First-principles data

Crystal & Space group & Case & Theory & Remark & Result \\
\hline
L12 ScRh$_3$ & - & monocrystalline, zero surface specularity, mean over crystallographic orientations & PBEsol + a Boltzmann size-effect model & not checked against measurements; its bulk resistivity comes from a calculation that missed its lab check & square-wire resistivity at 295 K and 5 nm linewidth 28.3 micro-ohm cm; square-wire resistivity at 295 K and 10 nm linewidth 21.0 micro-ohm cm; square-wire resistivity at 295 K and 20 nm linewidth 17.3 micro-ohm cm; square-wire resistivity at 295 K and 50 nm linewidth 15.1 micro-ohm cm \\
hcp zinc metal & P6$_3$/mmc & (10$\bar{1}$1) single crystal, transport along [$\bar{1}$2$\bar{1}$0], fully diffuse surface scattering (p = 0) & r2SCAN + a Boltzmann size-effect model & not checked against measurements & square-wire resistivity at 295 K and 5 nm linewidth 20.3 micro-ohm cm; square-wire resistivity at 295 K and 10 nm linewidth 14.1 micro-ohm cm; square-wire resistivity at 295 K and 20 nm linewidth 10.6 micro-ohm cm \\
TiAl3-type HfGa$_3$ & - & (101) single crystal, transport along [010], fully diffuse surface scattering (p = 0) & r2SCAN + a Boltzmann size-effect model & not checked against measurements; its bulk resistivity comes from a calculation that missed its lab check & square-wire resistivity at 295 K and 5 nm linewidth 46.2 micro-ohm cm; square-wire resistivity at 295 K and 10 nm linewidth 28.4 micro-ohm cm; square-wire resistivity at 295 K and 20 nm linewidth 19.3 micro-ohm cm \\
CrB-type molybdenum monoboride & - & (111)-oriented single crystal, current in the (111) plane at 90° to [10$\bar{1}$], completely diffuse boundary scattering at the surfaces & r2SCAN + a Boltzmann size-effect model & not checked against measurements; its bulk resistivity comes from a calculation that missed its lab check & square-wire resistivity at 295 K and 5 nm linewidth 28.8 micro-ohm cm; square-wire resistivity at 295 K and 10 nm linewidth 20.3 micro-ohm cm; square-wire resistivity at 295 K and 20 nm linewidth 16.2 micro-ohm cm \\
rock-salt tin monoarsenide & Fm$\bar{3}$m & (110)-oriented single crystal, current in the (110) plane at 90° to [1$\bar{1}$0], completely diffuse boundary scattering at the surfaces & r2SCAN + a Boltzmann size-effect model & not checked against measurements; its bulk resistivity comes from a calculation that missed its lab check; the phonons aren't converged & square-wire resistivity at 295 K and 5 nm linewidth 19.7 micro-ohm cm; square-wire resistivity at 295 K and 10 nm linewidth 14.6 micro-ohm cm; square-wire resistivity at 295 K and 20 nm linewidth 12.0 micro-ohm cm \\
L11 PtCu & - & (0001) single crystal, transport along [11$\bar{2}$0], fully diffuse surface scattering (p = 0) & r2SCAN + a Boltzmann size-effect model & not checked against measurements; its bulk resistivity comes from a calculation that missed its lab check & square-wire resistivity at 295 K and 5 nm linewidth 9.91 micro-ohm cm; square-wire resistivity at 295 K and 10 nm linewidth 6.84 micro-ohm cm; square-wire resistivity at 295 K and 20 nm linewidth 5.09 micro-ohm cm \\
L12 Ag$_3$In & - & (001) single crystal, transport along [100], fully diffuse surface scattering (p = 0) & r2SCAN + a Boltzmann size-effect model & not checked against measurements; its bulk resistivity comes from a calculation that missed its lab check & square-wire resistivity at 295 K and 5 nm linewidth 22.6 micro-ohm cm; square-wire resistivity at 295 K and 10 nm linewidth 14.0 micro-ohm cm; square-wire resistivity at 295 K and 20 nm linewidth 9.66 micro-ohm cm \\
Ni5Ga3 & Cmmm & (101) top surface, current along [010], single crystal with fully diffuse surfaces, with the a axis shorter than b & r2SCAN + a Boltzmann size-effect model & not checked against measurements; its bulk resistivity comes from a calculation that missed its lab check & square-wire resistivity at 295 K and 5 nm linewidth 55.0 micro-ohm cm; square-wire resistivity at 295 K and 10 nm linewidth 35.5 micro-ohm cm; square-wire resistivity at 295 K and 20 nm linewidth 25.7 micro-ohm cm \\
L12 NbZn$_3$ & - & monocrystalline, zero surface specularity, mean over crystallographic orientations & RPBE + a Boltzmann size-effect model & not checked against measurements; its bulk resistivity comes from a calculation that missed its lab check & square-wire resistivity at 295 K and 5 nm linewidth 42.5 micro-ohm cm; square-wire resistivity at 295 K and 10 nm linewidth 27.3 micro-ohm cm; square-wire resistivity at 295 K and 20 nm linewidth 19.6 micro-ohm cm; square-wire resistivity at 295 K and 50 nm linewidth 15.1 micro-ohm cm \\
purple plague (AuAl$_2$) & Fm$\bar{3}$m & (001) single crystal, transport along [110], fully diffuse surface scattering (p = 0) & r2SCAN + a Boltzmann size-effect model & not checked against measurements; its bulk resistivity comes from a calculation that missed its lab check & square-wire resistivity at 295 K and 5 nm linewidth 28.2 micro-ohm cm; square-wire resistivity at 295 K and 10 nm linewidth 16.8 micro-ohm cm; square-wire resistivity at 295 K and 20 nm linewidth 11.1 micro-ohm cm \\
L10 CuAu & P4/mmm & (001) top surface, current in that plane and perpendicular to [100], single crystal with fully diffuse surfaces & RPBE + a Boltzmann size-effect model & not checked against measurements; its bulk resistivity comes from a calculation that missed its lab check; the lattice has imaginary phonons at 295 K in one or more functionals & square-wire resistivity at 295 K and 5 nm linewidth 17.2 micro-ohm cm; square-wire resistivity at 295 K and 10 nm linewidth 10.8 micro-ohm cm; square-wire resistivity at 295 K and 20 nm linewidth 7.30 micro-ohm cm \\
Mg2Rh & I4/mmm & averaged over orientations, single crystal with fully diffuse surfaces & r2SCAN + a Boltzmann size-effect model & not checked against measurements; its bulk resistivity comes from a calculation that missed its lab check & square-wire resistivity at 295 K and 5 nm linewidth 31.9 micro-ohm cm; square-wire resistivity at 295 K and 10 nm linewidth 19.1 micro-ohm cm; square-wire resistivity at 295 K and 20 nm linewidth 12.5 micro-ohm cm; square-wire resistivity at 295 K and 50 nm linewidth 8.56 micro-ohm cm \\
Pt$_7$Cu & Fm$\bar{3}$m & (110) single crystal, transport along [1$\bar{1}$0], fully diffuse surface scattering (p = 0) & r2SCAN + a Boltzmann size-effect model & not checked against measurements; its bulk resistivity comes from a calculation that missed its lab check & square-wire resistivity at 295 K and 5 nm linewidth 17.7 micro-ohm cm; square-wire resistivity at 295 K and 10 nm linewidth 14.1 micro-ohm cm; square-wire resistivity at 295 K and 20 nm linewidth 12.0 micro-ohm cm \\
Ni2B & I4/mcm & (100) top surface, current in that plane and perpendicular to [001], single crystal with fully diffuse surfaces & r2SCAN + a Boltzmann size-effect model & not checked against measurements; its bulk resistivity comes from a calculation that missed its lab check & square-wire resistivity at 295 K and 5 nm linewidth 21.0 micro-ohm cm; square-wire resistivity at 295 K and 10 nm linewidth 15.5 micro-ohm cm; square-wire resistivity at 295 K and 20 nm linewidth 12.6 micro-ohm cm \\
SrAg$_5$ & P6/mmm & (10$\bar{1}$1)-oriented single crystal, current in the (10$\bar{1}$1) plane at 90° to [$\bar{1}$2$\bar{1}$0], completely diffuse boundary scattering at the surfaces & r2SCAN + a Boltzmann size-effect model & not checked against measurements; its bulk resistivity comes from a calculation that missed its lab check & square-wire resistivity at 295 K and 5 nm linewidth 34.8 micro-ohm cm; square-wire resistivity at 295 K and 10 nm linewidth 20.9 micro-ohm cm; square-wire resistivity at 295 K and 20 nm linewidth 13.9 micro-ohm cm \\
YPd & Cmcm & (011) single crystal, transport along [100], fully diffuse surface scattering (p = 0) & r2SCAN + a Boltzmann size-effect model & not checked against measurements; its bulk resistivity comes from a calculation that missed its lab check & square-wire resistivity at 295 K and 5 nm linewidth 29.5 micro-ohm cm; square-wire resistivity at 295 K and 10 nm linewidth 22.3 micro-ohm cm; square-wire resistivity at 295 K and 20 nm linewidth 18.6 micro-ohm cm \\
Al$_5$Mo & R$\bar{3}$c & monocrystalline, zero surface specularity, mean over crystallographic orientations & r2SCAN + SOC + a Boltzmann size-effect model & not checked against measurements; its bulk resistivity comes from a calculation that missed its lab check & square-wire resistivity at 295 K and 5 nm linewidth 63.4 micro-ohm cm; square-wire resistivity at 295 K and 10 nm linewidth 41.7 micro-ohm cm; square-wire resistivity at 295 K and 20 nm linewidth 30.5 micro-ohm cm; square-wire resistivity at 295 K and 50 nm linewidth 24.0 micro-ohm cm \\
NiZnSb & F-43m & averaged over orientations, single crystal with fully diffuse surfaces & RPBE + a Boltzmann size-effect model & not checked against measurements; its bulk resistivity comes from a calculation that missed its lab check & square-wire resistivity at 295 K and 5 nm linewidth 30.8 micro-ohm cm; square-wire resistivity at 295 K and 10 nm linewidth 20.4 micro-ohm cm; square-wire resistivity at 295 K and 20 nm linewidth 15.1 micro-ohm cm; square-wire resistivity at 295 K and 50 nm linewidth 12.0 micro-ohm cm \\
V$_3$B$_2$ & P4/mbm & (101) single crystal, transport along [010], fully diffuse surface scattering (p = 0) & r2SCAN + a Boltzmann size-effect model & not checked against measurements; its bulk resistivity comes from a calculation that missed its lab check & square-wire resistivity at 295 K and 5 nm linewidth 57.3 micro-ohm cm; square-wire resistivity at 295 K and 10 nm linewidth 34.2 micro-ohm cm; square-wire resistivity at 295 K and 20 nm linewidth 22.5 micro-ohm cm \\
LaOs$_2$Si$_2$ & I4/mmm & (001) single crystal, transport along [100], fully diffuse surface scattering (p = 0) & r2SCAN + a Boltzmann size-effect model & not checked against measurements; its bulk resistivity comes from a calculation that missed its lab check & square-wire resistivity at 295 K and 5 nm linewidth 79.6 micro-ohm cm; square-wire resistivity at 295 K and 10 nm linewidth 52.6 micro-ohm cm; square-wire resistivity at 295 K and 20 nm linewidth 38.9 micro-ohm cm \\
D022 TaNi$_3$ & I4/mmm & (110) single crystal, transport along [1$\bar{1}$1], fully diffuse surface scattering (p = 0) & r2SCAN + a Boltzmann size-effect model & not checked against measurements; its bulk resistivity comes from a calculation that missed its lab check & square-wire resistivity at 295 K and 5 nm linewidth 37.8 micro-ohm cm; square-wire resistivity at 295 K and 10 nm linewidth 24.3 micro-ohm cm; square-wire resistivity at 295 K and 20 nm linewidth 17.3 micro-ohm cm \\
B2 osmium monosilicide & - & (110) single crystal, transport along [001], fully diffuse surface scattering (p = 0) & r2SCAN + a Boltzmann size-effect model & not checked against measurements; its bulk resistivity comes from a calculation that missed its lab check & square-wire resistivity at 295 K and 5 nm linewidth 24.5 micro-ohm cm; square-wire resistivity at 295 K and 10 nm linewidth 14.6 micro-ohm cm; square-wire resistivity at 295 K and 20 nm linewidth 9.57 micro-ohm cm \\
HfRuP & P$\bar{6}$2m & (11$\bar{2}$0) single crystal, transport along [0001], fully diffuse surface scattering (p = 0) & PBEsol + a Boltzmann size-effect model & not checked against measurements; its bulk resistivity comes from a calculation that missed its lab check; the lattice has imaginary phonons at 295 K in one or more functionals; the mean free path is too short for Boltzmann transport to be reliable & square-wire resistivity at 295 K and 5 nm linewidth 83.9 micro-ohm cm; square-wire resistivity at 295 K and 10 nm linewidth 80.7 micro-ohm cm; square-wire resistivity at 295 K and 20 nm linewidth 79.1 micro-ohm cm \\
tetragonal pentatungsten trisilicide & - & (001) single crystal, transport along [100], fully diffuse surface scattering (p = 0) & r2SCAN + a Boltzmann size-effect model & not checked against measurements; its bulk resistivity comes from a calculation that missed its lab check & square-wire resistivity at 295 K and 5 nm linewidth 75.2 micro-ohm cm; square-wire resistivity at 295 K and 10 nm linewidth 59.2 micro-ohm cm; square-wire resistivity at 295 K and 20 nm linewidth 51.6 micro-ohm cm \\
MgCuSn & F-43m & (001) top surface, current along [110], single crystal with fully diffuse surfaces & r2SCAN + a Boltzmann size-effect model & not checked against measurements; its bulk resistivity comes from a calculation that missed its lab check & square-wire resistivity at 295 K and 5 nm linewidth 28.3 micro-ohm cm; square-wire resistivity at 295 K and 10 nm linewidth 16.8 micro-ohm cm; square-wire resistivity at 295 K and 20 nm linewidth 11.1 micro-ohm cm \\
TiNiSi-type ScRuSi & - & (010) single crystal, transport along [100], fully diffuse surface scattering (p = 0) & r2SCAN + a Boltzmann size-effect model & not checked against measurements; its bulk resistivity comes from a calculation that missed its lab check & square-wire resistivity at 295 K and 5 nm linewidth 186 micro-ohm cm; square-wire resistivity at 295 K and 10 nm linewidth 158 micro-ohm cm; square-wire resistivity at 295 K and 20 nm linewidth 144 micro-ohm cm \\
B32 LiZn & - & monocrystalline, zero surface specularity, mean over crystallographic orientations & r2SCAN + a Boltzmann size-effect model & not checked against measurements; its bulk resistivity comes from a calculation that missed its lab check & square-wire resistivity at 295 K and 5 nm linewidth 23.6 micro-ohm cm; square-wire resistivity at 295 K and 10 nm linewidth 15.3 micro-ohm cm; square-wire resistivity at 295 K and 20 nm linewidth 11.1 micro-ohm cm; square-wire resistivity at 295 K and 50 nm linewidth 8.71 micro-ohm cm \\
elemental gallium & Cmcm & (110)-oriented single crystal, current in the (110) plane at 90° to [001], completely diffuse boundary scattering at the surfaces & r2SCAN + a Boltzmann size-effect model & not checked against measurements; the lattice has imaginary phonons at 295 K in one or more functionals & square-wire resistivity at 295 K and 5 nm linewidth 30.3 micro-ohm cm; square-wire resistivity at 295 K and 10 nm linewidth 19.9 micro-ohm cm; square-wire resistivity at 295 K and 20 nm linewidth 14.8 micro-ohm cm \\
CaCo2Si2 & I4/mmm & averaged over orientations, single crystal with fully diffuse surfaces & RPBE + a Boltzmann size-effect model & not checked against measurements; its bulk resistivity comes from a calculation that missed its lab check & square-wire resistivity at 295 K and 5 nm linewidth 44.8 micro-ohm cm; square-wire resistivity at 295 K and 10 nm linewidth 28.9 micro-ohm cm; square-wire resistivity at 295 K and 20 nm linewidth 20.8 micro-ohm cm; square-wire resistivity at 295 K and 50 nm linewidth 16.0 micro-ohm cm \\
FeSi-type PtAl & - & monocrystalline, zero surface specularity, mean over crystallographic orientations & r2SCAN + SOC + a Boltzmann size-effect model & not checked against measurements; its bulk resistivity comes from a calculation that missed its lab check; leaves out conduction by topological surface states & square-wire resistivity at 295 K and 5 nm linewidth 108 micro-ohm cm; square-wire resistivity at 295 K and 10 nm linewidth 68.9 micro-ohm cm; square-wire resistivity at 295 K and 20 nm linewidth 48.6 micro-ohm cm; square-wire resistivity at 295 K and 50 nm linewidth 36.4 micro-ohm cm \\
epsilon-dititanium nitride & P4$_2$/mnm & monocrystalline, zero surface specularity, mean over crystallographic orientations & PBEsol + a Boltzmann size-effect model & not checked against measurements; its bulk resistivity comes from a calculation that missed its lab check & square-wire resistivity at 295 K and 5 nm linewidth 55.8 micro-ohm cm; square-wire resistivity at 295 K and 10 nm linewidth 39.7 micro-ohm cm; square-wire resistivity at 295 K and 20 nm linewidth 31.8 micro-ohm cm; square-wire resistivity at 295 K and 50 nm linewidth 27.3 micro-ohm cm \\
TaPd$_2$ & Immm & (101) single crystal, transport along [010], fully diffuse surface scattering (p = 0) & r2SCAN + a Boltzmann size-effect model & not checked against measurements; its bulk resistivity comes from a calculation that missed its lab check & square-wire resistivity at 295 K and 5 nm linewidth 29.6 micro-ohm cm; square-wire resistivity at 295 K and 10 nm linewidth 20.9 micro-ohm cm; square-wire resistivity at 295 K and 20 nm linewidth 16.5 micro-ohm cm \\